Computed values

According to r2SCAN with a full core hole, an O atom (neighbours Zn at 2.00 Å (which has 4 O), In at 2.08 Å (5 O), In at 2.23 Å (6 O), In at 2.27 Å (6 O)) in amorphous In-Ga-Zn oxide (In:Ga:Zn = 3:2:1) (defect-free, quenched sample 7, 1 eV broadening, energy scale calibrated to ZnO's measured peak) (remark: not checked against measurements; a learned potential made the glass) has a cross section at the 1st of 4 maxima in the O K-edge NEXAFS spectrum of 1.34 Mb, a peak absorption cross section at the oxygen K edge (2nd peak out of 4) of 0.68 Mb, a σ_peak (O K-edge XAS, peak 3 of 4) of 0.65 Mb and an O K-edge XAS peak cross-section (peak 4 of 4) of 0.45 Mb.
At the PBEsol + Landauer transport level, the Mo-decorated Σ9 (114)[1-10] symmetric tilt grain boundary in bcc W (substitutional at W site, 2.35 solute atoms/nm²) (remark: the same calculation in r2SCAN missed its lab check on pure metals' clean boundaries; may not be converged) shows an excess specific resistance relative to the clean boundary of 0.010 fΩ m², a RA product of 1.24 fΩ m², an average reflection probability R of 54.1 % and a ballistic Landauer conductance per unit area of 0.4374 ×10¹⁵ S/m².
At the PBEsol level, the band of the scissor of NH2 bonded to Hf (one mode per cell) at the reacting site after the step O-HfI3* + NH3 → O-HfI2(NH2)* + HI (earlier: HfI4 binds at O-H and loses I as HI) on low-cristobalite SiO2(101) (single-silanol coverage: 4.9 nm⁻²) (cell covering 1.6 square nanometres) (remark: not checked against measurements; another conformer than in r2SCAN+rVV10; the product may have lower forms; rough, from few k-points) shows an infrared intensity per cell, sum of the two in-plane polarizations of 60 km/mol.
According to r2SCAN, an In atom (neighbours O at 2.10, 2.17, 2.19, 2.25, 2.31 and 2.32 Å; nearest metal Ga at 3.24 Å; 5.18 Å from the defect) at an O vacancy holding one H (charge 0; as H on metal; the missing O was bonded to 1 In, 1 Ga and 1 Zn; nearest metals Ga at 1.7 Å, Zn at 1.9 Å, In at 2.5 Å, In at 3.7 Å and In at 3.9 Å) in amorphous phase of In-Ga-Zn-O with 2:1:1 cation stoichiometry (remark: a learned potential made the glass; it may ionize in a larger cell; this form is never the stable one in HSE06) has a s-orbital spin population in the atom's PAW sphere of 0.006 electrons, a p contribution to the atom's net spin in its projector augmented-wave (PAW) sphere of 0.003 electrons and a d-orbital spin population in the atom's PAW sphere of 0.002 electrons.
According to RPBE on r2SCAN+rVV10 geometries, single In atom on suspended pristine single-layer h-BN, 6% biaxial tension applied (remark: the same calculation in r2SCAN+rVV10 missed its lab check) has a −ΔE_ads at the most stable site, relative to the free atom of -0.07 eV and a saddle-point energy for permeation relative to the free atom of 7.06 eV.
According to rev-vdW-DF2, the reaction Rh(CH2CHCHCH2)(Cp)* → Rh(CH2CHCHCH2)* + (Cp)* on Rh(111) precovered with 5.7 NH per nm² (1.57 nm² of surface per periodic cell) (remark: this method missed its lab check on clean surfaces' barriers) has a transition-state energy relative to the gas-phase reactant of -0.95 eV and a change in apparent activation energy relative to the clean surface, both measured from the gas phase of 1.88 eV.
At the HSE06 + a hydrogenic model with r2SCAN's band mass level, Ag_i in tetragonal Zn2SnO4 (zinc orthostannate) [P4122, tetragonal] (remark: a lower state may be missing; less sure for a partly filled d or f shell; the host's gap may be too narrow; this method missed its lab check) shows an ε(0/+1) − E_v of 3.28 eV and an E_c − ε(0/+1) of 0.03 eV.
According to RPBE, orthorhombic LuCu2 [Imma, orthorhombic] (remark: not checked against measurements) has a spin-summed Fermi surface area of 25.0 Å⁻², a Fermi velocity averaged over the Fermi surface of 5.99 ×10⁵ m/s and a density of states at the Fermi level of 0.528 states/(eV atom).
According to r2SCAN, Ni3Sn4 [C2/m] (Ni3Sn4-type structure, axes b < c < a, β = 105°, in tension along [100], other stresses relaxed) has an E_strain at tensile strain ε = 13.1% of 107.3 meV/atom, an E_strain at tensile strain ε = 13.8% of 115.2 meV/atom, an E_strain at tensile strain ε = 14.1% of 119.1 meV/atom, an E_strain at tensile strain ε = 14.4% of 121.9 meV/atom and an E_strain at tensile strain ε = 15% of 127.5 meV/atom.
According to DD-r2SCAN, Pd_Ti in rutile (titanium dioxide) (spin-polarized, total moment 0 μB at charge state 0 and 1 μB at charge state -1) (remark: depends on the cell's size; such barriers missed their lab check, and real ones can be far lower) has an electron capture barrier from Marcus theory (initial charge state 0) of 0.12 eV.
At the ωB97M-V/SMD//B3LYP-D4 level, the first transition state in the aqueous oxidation of the Si-H bond of Si(OH)-H on an edge of a ten-atom cage cut from silicon and capped with H, as on a (100) face (a cluster model of silicon) by H2O2 with F⁻ (3 further explicit waters, etchant at 1 mol/L, its parts already together, multistep oxidation; at this point: Si-O forms and H transfer) shows a WBI of the Si–H bond to the leaving group of 0.87, an intrinsic atomic orbital partial charge on the central silicon atom of 0.86 e, a net atomic charge of the leaving H from IAO population analysis of -0.18 e and a bond order (Wiberg) of the nascent Si–O bond of 0.30.
According to HSE06 ΔSCF on r2SCAN+rVV10 geometries, a Ga atom (bonded to 3 C, and to O of the surface) of intact adsorbed GaMe3 on hydroxylated MgO(111), with 13.1 bridging OH per nm² (coverage 1.09 per nm²) (remark: its lab check passed, but had no case like this; its calibration, in a metal, may not carry over) has a Ga 2p3/2 core-level binding energy (CLBE, from the surface's pre-adsorption vacuum level, aligned to one measured peak) of 1119.62 eV.
At the LDA level, AbA-BcB-AbA-BcB-CaC-AbA-stacked 6L WSe2 (registry given bottom first, anions in caps) (remark: not checked against measurements) shows an in-plane lattice parameter a constrained to the monolayer value of 3.252 angstrom, a change in electrostatic potential from the bottom vacuum to the top vacuum of -199.3 mV and an out-of-plane polarization P_2D (positive upward) of -1.765 pC/m.
According to HSE06 on r2SCAN geometries, an O atom (bonded to 2 Ga and 1 Zn; 3.99 Å from the defect) at interstitial H (charge -1; as H on metal; nearest metals Zn at 1.6 Å, Zn at 1.8 Å, Ga at 3.2 Å, Ga at 3.4 Å and Zn at 3.5 Å) in amorphous Ga-Zn-O with Ga:Zn = 1:2 (remark: such values missed their lab check; a learned potential made the glass; usually not the lowest form at this charge; includes a lasting rearrangement of the glass) has a C_Q (e²qQ/h) of ¹⁷O of 6.46 MHz.
At the HSE06-D3(BJ) on r2SCAN+rVV10 geometries level, the system of one Cl atom and an unsupported 1H-WSe2 monolayer with one vacant Se site in its upper face (remark: r2SCAN+rVV10 missed the one such barrier measured; bonds of the sheet break open; partly strain, at r2SCAN+rVV10's lattice constant) shows a saddle-point energy for passage through the sheet relative to the isolated atom of 3.97 eV, a transition-state energy for passing through the sheet, relative to ½ Cl2 of 5.29 eV and a penetration TS energy referenced to an adatom on the defect-free sheet of 4.91 eV.
According to HSE06, interstitial O near the interface of amorphous ZrO2 on amorphous Al2O3 (5.5 Å into the amorphous Al2O3 from interface 1, bonded to 2 Al + 1 O at charge 0, bonded to 4 Al at charge -2) (remark: one site in one model; a metastable level; includes a wider rearrangement of the stack; not converged with the cell's size; this method missed its lab check; includes rebonding) has a mass-weighted structural difference between the equilibrium geometries in charge states 0 and -1 of 11.3 amu^½ Å.
According to optB88-vdW//rev-vdW-DF2, dissociation of adsorbed H2 into 2 adsorbed H on Ru(10-15) precovered with 1.8 2,4-dimethylpentadienyl per nm² (1.69 nm² cell, dmpd: 2,4-dimethylpentadienyl) (remark: the same calculation in rev-vdW-DF2 missed its lab check on clean surfaces' barriers; the clean surface's cell may differ in width) has a change in apparent activation energy relative to the clean surface, both measured from the gas phase of -0.04 eV.
According to DD-r2SCAN, Ni on Y's site in cubic Y2O3 [Ia-3] (on the Y site with 6 O neighbours at a mean 2.28 Å, net spin 1 μB at charge -2 and 0 μB at charge -3, in a metastable form at charge -3) (remark: it has rearranged away from the named sites; such values missed their lab check) has a relaxation energy in charge state -2, from the equilibrium geometry of charge state -3 of 1.48 eV, a Huang–Rhys factor for lattice relaxation after the charge-state change -3 → -2, evaluated in charge state -2 of 47, an effective harmonic phonon energy of the q = -2 potential energy curve in the -2/-3 configuration coordinate diagram of 28 meV and an effective harmonic phonon energy of the q = -3 potential energy curve in the -2/-3 configuration coordinate diagram of 22 meV.
At the HSE06 level, the Sr_La-V_O associate in hexagonal lanthanum oxide (charge 0, spin 1/2, on the O site with 6 La at a mean 2.73 Å, about Cs symmetry, nucleus: Sr with 6 O at 2.38 to 2.87 Å, part of the defect, 5.65 Å from the atom with the most spin) (remark: the isotropic part lacks core polarization) shows an a_iso(⁸⁷Sr) of -20.2 MHz and an axial hyperfine constant b(⁸⁷Sr) (with A∥ = a + 2b) of -2.95 MHz.
At the r2SCAN level, an O atom (bonded to 2 In and 2 Zn; 3.47 Å from the defect) at interstitial H (charge -1; as a hydroxyl; nearest metals In at 2.2 Å, In at 2.5 Å, Zn at 2.5 Å, In at 2.9 Å and Zn at 3.2 Å) in amorphous In-Zn-O with In:Zn = 2:1 (remark: such values missed their lab check; a learned potential made the glass; it may ionize in a larger cell; metals trap two of the electrons, and in HSE06 such forms are almost never as stable as charge +1; the sign means little, as η is near 1) shows a C_Q (e²qQ/h) of ¹⁷O of 2.86 MHz and an electric-field-gradient (EFG) asymmetry η of 0.92.
At the r2SCAN level, the La_Hf-Y_Zr associate in ordered Hf0.5Zr0.5O2 [Pc, monoclinic] (chemically ordered alloy, most stable configuration at every charge state) (remark: the pair may not be bound; not checked against measurements) shows an ε(-2/0) − E_v of 0.26 eV, a ∂(ε(0/-2) − E_VBM)/∂P of 4 meV/GPa and a pressure coefficient of the depth of the (0/-2) charge transition level below the conduction band edge of 9 meV/GPa.
According to rev-vdW-DF2, the band of the antisymmetric Si-H stretch of SiH2 bonded to two Si (one mode per cell) at the reacting site after the step Si2H6(g) → Si2H5* + H* (at the two atoms of one dimer (bare Si and bare Si)) on clean Si0.5Ge0.5(001)-2×1 (2.5 nm² cell) (remark: the product may have lower forms) has an ω_harm of 2119 cm-1.
At the HSE06 on r2SCAN+rVV10 geometries level, a bilayer of GaSe-type Ga2SSe (Se-Ga-Ga-S from the bottom) on SnS2 in AbC AbbA stacking (sites lettered from the bottom, anions in capitals, strained to a common lattice) (remark: not checked against measurements) shows a VBM relative to the vacuum level above (at 0.24 of the way from Γ to K) of -6.584 eV, a share of the VBM partial charge density in layer 1 from the bottom of 7 %, a share of the VBM partial charge density in layer 2 from the bottom of 93 %, an E_CBM at M w.r.t. the vacuum above the top surface of -5.147 eV, a fraction of the CBM state localized on layer 1 from the bottom of 98 % and a fraction of the CBM state localized on layer 2 from the bottom of 2 %.
According to PBEsol on r2SCAN+rVV10 geometries, a tetragonal BaTiO3(001) thin film (space group P4mm) with aluminum (001) top and bottom electrodes shorted together (16 cation planes thick, ending in TiO2 below and BaO above, fcc Al strained to fit the film, started as one domain, polarized toward the top interface, polarity named as it started) (remark: not checked against measurements; the film split into two opposed domains, so its polarization and field are only means; an electrode reconstructed; carriers spilled into the film in r2SCAN+rVV10, so barriers and fields reflect a pinned band edge, not the interface; rough, as the potential in the film isn't linear) has an out-of-plane E-field in the film (negative if depolarizing) of -1.3 MV/cm.
At the r2SCAN+rVV10 level, the reaction N2H4(g) → N2H3* + H* (dissociative adsorption; N2H3 goes to the In adatom and H to the N rest atom) at an adatom and the nearest rest atom (bare In and bare N) on clean (2×2)-reconstructed InN(000-1) with indium adatoms (cell cross-section 1.30 nm² parallel to the surface) shows a Bader partial charge of the reacting indium atom at the transition state of 1.38 e and a Bader partial charge of the reacting hydrogen atom at the transition state of 0.49 e.
According to binary-encounter-Bethe (BEB) theory on G0W0 levels//ωB97X-D3(BJ), gaseous Ag(C2H4) (name: (ethylene)silver) (remark: not checked against measurements) has a total ionisation cross section σ_ion for 50 eV electrons of 11.6 Å², a total ionisation cross section σ_ion for 70 eV electrons of 12.1 Å², a total ionisation cross section σ_ion for 100 eV electrons of 11.8 Å², a total ionisation cross section σ_ion for 200 eV electrons of 9.52 Å², a total ionisation cross section σ_ion for 500 eV electrons of 5.75 Å² and a total ionisation cross section σ_ion for 1000 eV electrons of 3.53 Å².
According to r2SCAN ΔSCF on r2SCAN+rVV10 geometries, a Cl atom (bonded to Si, and to Al of the surface; Cl-Si 2.09 Å, Cl-surface Al 2.38 Å) of intact adsorbed SiCl4 on AlN(0001), with three F for every four top Al atoms (coverage 1.00 per nm²) (remark: its lab check passed, but had no case like this; the slab has an unscreened polarization field; the slab's own field lowers the top's lines by roughly 0.55 eV against the substrate's; at best metastable, as a reacted form is lower; a bond of the surface opens) has a Cl 2p3/2 core-level binding energy (CLBE, from the surface's pre-adsorption vacuum level, aligned to one measured peak) of 207.05 eV.
At the r2SCAN level, Au_Zr in baddeleyite (zirconia) (total magnetic moment 1 μB for q = -2 and 0 μB for q = -3, metastable configuration at q = -3) (remark: such values missed their lab check) shows a relaxation energy in charge state -2, from the equilibrium geometry of charge state -3 of 1.39 eV, a Huang–Rhys factor for lattice relaxation after the charge-state change -3 → -2, evaluated in charge state -2 of 55, an effective harmonic phonon energy of the q = -2 potential energy curve in the -2/-3 configuration coordinate diagram of 22 meV, a relaxation energy in charge state -3, from the equilibrium geometry of charge state -2 of 1.14 eV, a Huang–Rhys factor for lattice relaxation after the charge-state change -2 → -3, evaluated in charge state -3 of 47 and an effective harmonic phonon energy of the q = -3 potential energy curve in the -2/-3 configuration coordinate diagram of 20 meV.
According to HSE06 on r2SCAN geometries, an O atom (bonded to 2 In and 1 Ga at 1.79 to 2.17 Å) in amorphous In-Ga oxide (In:Ga = 1:1) (defect-free, quenched sample 7) (remark: such values missed their lab check; a learned potential made the glass) has a C_Q (e²qQ/h) of ¹⁷O of 5.69 MHz.
At the harmonic transition-state theory on rev-vdW-DF2 level, the reaction Hf(CH3O)(MeCp)2(NH)* → Hf(CH3O)(MeCp)2* + NH* on Hf/N-terminated HfN(100) (remark: this method missed its lab check on barriers) shows a log10 of the forward rate constant in s⁻¹ at 200 °C of -2.0, a log10 of the forward rate constant in s⁻¹ at 300 °C of 0.4, a log10 of the forward rate constant in s⁻¹ at 400 °C of 2.0 and a log10 of the reverse reaction rate per site in s⁻¹ at unit coverages and 300 °C of 10.5.
At the r2SCAN level, hexagonal ZnO (zinc oxide) [P63mc, hexagonal] (hexagonal wurtzite, uniaxial [2-1-10] tension superimposed on a constant hydrostatic tensile preload of 2 GPa, other stresses relaxed, stress and strain zeroed after preloading) shows a lateral strain ε_lat normal to the plane containing the load axis and [0001] at 1% longitudinal tensile strain of -0.5 %, a lateral strain ε_lat normal to the plane containing the load axis and [0001] at 2.5% longitudinal tensile strain of -1.2 %, a lateral strain ε_lat normal to the plane containing the load axis and [0001] at 5% longitudinal tensile strain of -2.4 %, a lateral strain ε_lat normal to the plane containing the load axis and [0001] at 7.5% longitudinal tensile strain of -3.5 %, a lateral strain ε_lat normal to the plane containing the load axis and [0001] at 10% longitudinal tensile strain of -4.8 % and a lateral strain ε_lat normal to the plane containing the load axis and [0001] at 12.5% longitudinal tensile strain of -6.2 %.
At the ωB97X-D3(BJ) level, an intermediate in the gas-phase exchange of ligands between YCl3 and Al(C2H5)3 to give Y(C2H5)Cl2 and Al(C2H5)2Cl (spin multiplicity 1, containing both the breaking and the forming bonds) shows an Al-Cl bond distance (bond that forms during the reaction) of 2.34 angstrom and a Mayer bond order of the Al–Cl bond formed in the reaction of 0.55.